{"compound": "Nb₄MoRu₃", "space_group": "No. 47", "method": "DFT-r2SCAN", "density of states at the Fermi level [per eV per atom]": 0.88}